Q: What does r2SCAN+rVV10//rev-vdW-DF2 give for the ScSi (131) surface (Cmcm) (outer planes as cut: Sc/Sc/Si2/Sc at depths of 0.0/1.4/1.7/2.1 Å, axes: 4.0 × 9.9 × 3.7 Å) (remark: not checked against measurements)?
A: The vacuum work function is 2.91 eV.

Task: estimate the r2SCAN+rVV10 result for cubic rocksalt (B1) AlN with calcium and vanadium substituting 25% and 12.5% of the cations, respectively (zero external stress, random alloy modelled by one Al30Ca12V6N48 SQS).
Answer: effective coordination number of Al 4.6, average bond length of Al 1.996 angstrom, effective coordination number of V 3.8, average bond length of V 1.853 angstrom, effective coordination number of Ca 5.5 and average bond length of Ca 2.348 angstrom

Task: estimate the r2SCAN+rVV10 result for atomic F adsorbed on bare diamond(100), with symmetric dimers (2×1) (0.99/nm² coverage).
Answer: surface distortion energy 0.76 eV, interaction energy of the deformed adsorbate and surface -5.42 eV, dispersion component of the adsorption energy from the nonlocal correlation functional -0.09 eV, zero-point energy change upon adsorption (ΔZPE) 0.08 eV and highest adsorbate harmonic frequency 1146 cm^-1

Q: What does DFT (r2SCAN) give for a recoiling As atom in GaAs (F-43m) (bonded to 4 Ga, 144-atom cell at 0 K, kicked along [-0.2 -1 -0.57], 29° from pointing at a bonded neighbour, on a line that passes 1.2 Å from the Ga atom 2.1 Å ahead, one trajectory after a recoil of 22.6 eV) (remark: not checked against measurements)?
A: The stored energy of the relaxed damage is 2.65 eV.

Task: estimate the harmonic transition-state theory on optB88-vdW//rev-vdW-DF2 result for the SiClF_ads → SiF_ads + Cl_ads step on the Ru/Si-terminated surface of CsCl-type RuSi(110) (remark: the same calculation in rev-vdW-DF2 missed its lab check on barriers).
Answer: log10 of the forward rate coefficient in s⁻¹ at 200 °C 5.8, log10 of the forward rate coefficient in s⁻¹ at 300 °C 7.0, log10 of the forward rate coefficient in s⁻¹ at 400 °C 7.8 and log10 of the backward rate constant in site⁻¹ s⁻¹ at 300 °C and unit coverages 11.4

Q: What does r2SCAN on HSE06 geometries give for a vacant titanium site in rutile TiO2 (P42/mnm) (charge 0, spin 1, about C1 symmetry, nucleus: Ti with 6 O at 1.80 to 2.06 Å, 4.04 Å from the atom with the most spin) (remark: the state is in doubt; in a test radical the isotropic part was over 25% off the all-electron value)?
A: The A_iso(⁴⁷Ti) is -0.47 MHz and the dipolar hyperfine constant T for ⁴⁷Ti (A∥ = a_iso + 2T) is -0.12 MHz.

Q: What does HSE06-D3(BJ)//r2SCAN+rVV10 with a ωB97M-V cluster correction give for the etch step (*Si)(*SiH)2SiH + HCl(g) → (*Si)(*SiH)SiHCl + *SiH2 (HCl breaking the Si-Si chain bond) on Si(110), with one H on each top Si atom (1.25 nm² cell) (remark: not checked against measurements)?
A: The ΔE_ads prior to reaction (< 0 when bound) is -0.14 eV and the reaction energy ΔEr (product relative to isolated reactants) is 0.00 eV.

Task: estimate the DFT-LDA result for orthorhombic Hf0.5Zr0.5O2 (space group Pbca, antipolar) (zero external stress, random alloy modelled by one Hf16Zr16O64 SQS).
Answer: calculated E_gap 4.00 eV

Q: What does r2SCAN+rVV10 give for an unsupported (001) nanosheet comprising 6 cationic layers of m-HfO2 (P21/c) (O → 2 F substitution, 2 per 26 Å² on each side) (remark: not checked against measurements; the k-mesh can miss a band edge)?
A: The mean IE of the two faces is 9.59 eV, the electron affinity E_vac − EC (avg. of both sides) is 4.90 eV and the calculated E_gap (counting any surface states) is 4.69 eV.

Q: What does DFT (PBEsol) give for a random distribution of H on the N sublattice of Ta2N (P-3m1) (3.0 defects per 100 lattice sites, i.e. 9% of the N sublattice)?
A: The ρ_calc is 15.8 g/cm³ and the volume dilatation referred to a perfect lattice of as many sites (uncertain by no less than 0.5 percentage points) is -0.5 %.

Q: What does r2SCAN+rVV10 give for the etch step (*Ge)2(*GeF)SiF + H(g) → (*Ge)(*GeF)SiHF + *Ge• (H• breaking the Si-Ge back bond, from the Si side) on Si0.5Ge0.5(100)-2×1 with one F saturating the dangling bond of each dimer atom (at a site with one Si that starts bonded to F at 1.59, Ge at 2.38, Ge at 2.38 and Ge at 2.46 Å, whose 2.38 Å bond breaks, 1.22 nm² cell) (remark: this method missed its lab check on barriers; no saddle was found; one random arrangement of the alloy; semilocal DFT tends to lower or remove radicals' barriers)?
A: The activation energy relative to the start of the reaction path is 0.00 eV.

Task: estimate the PBE0-D3(BJ) on r2SCAN+rVV10 geometries result for the reaction Si-N + H2 → Si-H + H-N of one molecule with one Si-N bond in silicon-rich hydrogenated amorphous silicon nitride (SiN:H) with 13% H (modelled as Si52N56H16) (at one 1.79 Å bond picked for a low transition state, with the attacked Si bonded to 2 N and 2 Si, and the leaving N to 3 Si at angles of 112° and 115° to the bond) (remark: the glass is a bond-switching model; the attacked bond doesn't fully break).
Answer: calculated E_LUMO − E_HOMO at Γ for the TS cell 4.09 eV and calculated Γ–Γ gap of the periodic cell in the product configuration 3.90 eV

Task: estimate the rev-vdW-DF2 result for the reaction Ru(PhEt)(chd)* → Ru(cyclo[C(CHCH3)CHCHCHCHCH])(chd)* + H* on Ru(0001) precovered with 7.5 NH per nm² (1.59 nm² cell, PhEt: ethylbenzene, chd: 1,3-cyclohexadiene) (remark: this method missed its lab check on clean surfaces' barriers).
Answer: ETS − EIS, with the adsorbed reactant as initial state 0.54 eV

Task: estimate the r2SCAN+rVV10//rev-vdW-DF2 result for CH3* on C-precovered Mo(110), 12.5 C nm⁻² (slab cell with a surface area of 1.12 nm²) (remark: the same calculation in rev-vdW-DF2 missed its lab check on clean surfaces; the surface itself rearranges; the layer rearranges into a lower form than its reference; an adsorbed state may be short-lived; may include a further rebuilding of the surface).
Answer: adsorption energy ΔE_ads (exothermic negative) -2.75 eV and ΔE_ads relative to the clean surface (positive = weaker adsorption) -0.10 eV

Q: What does DFT (r2SCAN) give for a Ga atom (bonded to 6 O; 3.53 Å from the defect) at interstitial H (charge -1; as H on metal; nearest metals Zn at 1.7 Å, Ga at 1.8 Å, In at 2.6 Å, Ga at 3.2 Å and Zn at 3.2 Å) in amorphous indium gallium zinc oxide with an atomic ratio of In:Ga:Zn = 3:1:2 (remark: such values missed their lab check; a learned potential made the glass; usually not the lowest form at this charge; the sign means little, as η is near 1)?
A: The ⁷¹Ga C_Q is 7.0 MHz and the asymmetry parameter η of the electric field gradient tensor is 0.97.

Task: estimate the HSE06//r2SCAN+rVV10 result for the reaction S(surface) + HF(g) + 1/2 H2(g) → F(surface) + H2S(g) on 1L-MoS2 after S → F exchange of 11.5 S per nm² (1.40 nm² slab cell) (remark: not checked against measurements).
Answer: ΔEr averaged over coverage from 0 to this value 1.47 eV and avg. reaction energy, initial coverage 8.6 nm⁻², final coverage as stated 1.55 eV

Task: estimate the HSE06 on r2SCAN geometries result for an O atom (bonded to 2 In and 1 Zn at 1.87 to 2.11 Å) in amorphous indium gallium zinc oxide with an atomic ratio of In:Ga:Zn = 3:1:1 (pristine, quenched model 3) (remark: such values missed their lab check; a learned potential made the glass).
Answer: C_Q(¹⁷O) 5.44 MHz

Task: estimate the a mean-field microkinetic model on r2SCAN+rVV10//rev-vdW-DF2 (worse than guessing on published processes) result for thermal ALD of Ni2Si on Ni-terminated δ-Ni2Si(100) (axes b < a < c) from NiCp(NO), then SiH3CH3 (doses: 10 Pa for 2 s then 100 Pa for 10 s, with 5 s purges) (remark: this model missed its lab check; the precursor already loosens a ligand as it lands; the model has no sink for the precursor's carbon, so any that stays limits growth; saturation is unsure, as dense layers rebuild the surface; self-limited growth, off the film's composition, with solid C favoured; not yet steady; may be a numerical spike).
Answer: net Ni deposition per ALD cycle at 100 °C 0.78 atoms/nm² and net Si deposition per ALD cycle at 100 °C 1.6 atoms/nm²

Q: What does hybrid DFT (HSE06) give for silicon at the aluminum position in sapphire (Al2O3) (q = 0, S = 1/2, approximately C3 symmetry) (remark: this charge is never the stable one)?
A: The spin population summed over all Al atoms is 0.03 electrons, the spin population summed over all O atoms is 0.46 electrons and the spin population summed over all Si atoms is 0.51 electrons.

Q: What does transition-state theory on r2SCAN+rVV10 give for the reaction Hf(OtBu)4 → C16H35HfO4* + H* (by C-H scission; Hf(OtBu)4 = tetrakis(tert-butoxo)hafnium) on pristine C54-TiSi2(001) (10 Pa gas pressure, 1.57 nm² cell) (remark: this method missed its lab check on sticking probabilities; assumes that the H is carried off; the slab has a lower form; with estimated vibrations)?
A: The lg(r_net / s⁻¹) per site, competing pathways excluded, T = 150 °C is 3.5, the lg(r_net / s⁻¹) per site, competing pathways excluded, T = 250 °C is 4.0, the lg(r_net / s⁻¹) per site, competing pathways excluded, T = 350 °C is 4.0 and the lg(r_net / s⁻¹) per site, competing pathways excluded, T = 450 °C is 4.0.

Q: What does B2GP-PLYP-D3(BJ)//ωB97X-D3(BJ) give for the gas-phase dissociative electron attachment e⁻ + AsF2 → AsF + F⁻ (remark: not checked against measurements)?
A: The minimum energy thermochemically required for the reaction at 0 K is 1.17 eV.

Task: estimate the rev-vdW-DF2//r2SCAN+rVV10 result for the ligand transfer F* + SiCl4 → Cl* + SiFCl3, which hands Cl to a top La atom (originally bonded to 9 F) on LaF3(0001) surface (1.33 nm² slab cell) (remark: not checked against measurements; other bonds change too).
Answer: ΔE_ads before reaction (negative if bound) -0.42 eV, ΔE (separated reactants → separated products) -0.58 eV, reaction energy from the separated reactants to the adsorbed products, before desorption -1.08 eV and energy of the desorbed gaseous product relative to its adsorbed state 0.50 eV

Q: What does PBEsol (partly with r2SCAN force constants) + T-matrix and Boltzmann transport give for carbon at the arsenic position in zinc-blende AlAs (F-43m) (-1 charge state, 1 × 10²⁰ defects per cm³, excluding phonon scattering by free carriers) (remark: the same calculation in r2SCAN missed its lab check on dopants that give free carriers; the defect's scattering is probably a little low)?
A: The lattice thermal conductivity κL at 300 K including only the force-constant perturbation of the defect is 45.9 W/(m K).

Q: What does r2SCAN+rVV10 give for one HF molecule in porous organosilicate glass (SiCOH) with two methyl groups to three Si (modelled as Si27C18O45H54) (at one cell's bottleneck, centred 2.26 Å from the nearest atom of the undisturbed glass, closest contact H to H 2.10 Å, at the transition state) (remark: the glass is a bond-switching model; one of the path's saddles is unconfirmed, so the barrier may be too low; a lower path may be missing)?
A: The sum of the net Bader charges of the molecule's atoms is -0.02 e, the guest molecule bond length is 0.936 angstrom, the Δr_max of the host atoms is 0.40 angstrom and the deformation energy of the glass is 0.05 eV.

Task: estimate the PBEsol ΔSCF on r2SCAN+rVV10 geometries result for a C atom (bonded to O and Co, and to Rh of the surface; one of 2 alike) of intact adsorbed CoCp(CO)2 on bare Rh(111) slab (adsorption density 1.01 nm⁻²) (remark: its lab check passed, but had no case like this; at best metastable, as a reacted form is lower).
Answer: C 1s binding energy (referenced to the Fermi level, calibrated to one measured line) 285.73 eV

Q: What does r2SCAN + T-matrix and Boltzmann transport give for the copper interstitial in cubic BAs (+1 charge state, 1 × 10²⁰ defects per cm³, excluding phonon scattering by free carriers) (remark: this method missed its lab check on dopants that give free carriers)?
A: The average phonon-defect relaxation rate 1/τ at 1.5 THz, force-constant change only is 0.11 ns⁻¹, the average phonon-defect relaxation rate 1/τ at 2 THz, force-constant change only is 0.39 ns⁻¹, the average phonon-defect relaxation rate 1/τ at 3 THz, force-constant change only is 2.8 ns⁻¹, the average phonon-defect relaxation rate 1/τ at 4 THz, force-constant change only is 17 ns⁻¹, the average phonon-defect relaxation rate 1/τ at 6 THz, force-constant change only is 46 ns⁻¹ and the average phonon-defect relaxation rate 1/τ at 8 THz, force-constant change only is 66 ns⁻¹.

Task: estimate the ωB97X-D3(BJ) result for gaseous MgCl(OEt) (name: chloro(ethoxo)magnesium).
Answer: Mg Hirshfeld charge 0.76 e, Cl Hirshfeld charge -0.36 e and net charge on the OC2H5 ligand from Hirshfeld population analysis -0.39 e

Q: What does PBE0-D3(BJ) give for the gas-phase reaction AlH2I → AlH + HI (remark: not checked against measurements)?
A: The enthalpy of reaction at 298 K is 268.3 kJ mol⁻¹ and the ΔS_rxn at 298 K and 1 bar is 121 J/(mol K).

Q: What does RPBE-D3//r2SCAN+rVV10 give for AlMe3 adsorbed on AlN(0001), with NH2 on three in four of the top Al atoms and NH3 on the rest (molecular adsorbate, areal density 1.00 nm⁻²) (remark: not checked against measurements; the slab has an unscreened polarization field)?
A: The energy of adsorption from one-half of an isolated hexamethyldialuminum molecule is -0.61 eV.

Q: What does rev-vdW-DF2//r2SCAN+rVV10 give for the reaction 1/2 H2(g) → H(surface) on clean Al(100) surface after uptake of 12.6 H atoms/nm² (1.27 nm² slab cell) (remark: r2SCAN+rVV10 missed its lab check)?
A: The ΔEr averaged over coverage from 0 to this value is 0.01 eV and the avg. reaction energy, initial coverage 9.4 nm⁻², final coverage as stated is -0.02 eV.

Q: What does RPBE-D3//r2SCAN+rVV10 give for Ge(OEt)4 adsorbed on α-cristobalite SiO2(101) with 4.9 single silanols per nm² (molecular adsorbate, areal density 0.61 nm⁻²) (remark: the same calculation in r2SCAN+rVV10 missed its lab check)?
A: The adsorbate binding energy Eb (more negative = stronger binding) is -1.14 eV.

Q: What does DFT (PBEsol) give for perovskite SrTiO3 with 1 V_Sr + 1 V_O per 4 f.u. (most favorable arrangement found, cell and ions relaxed, space group P1, referred to pseudo-cubic axes a ≤ b ≤ c) (remark: not checked against measurements; functionals disagree on whether it's polar; omits the quantum motion that keeps real SrTiO3 non-polar; includes local shifts around the defects)?
A: The mean Ti polar displacement along the a axis is 0.064 angstrom, the mean polar off-centring of titanium along the b axis is 0.156 angstrom and the average polar shift of Ti in the c direction is 0.038 angstrom.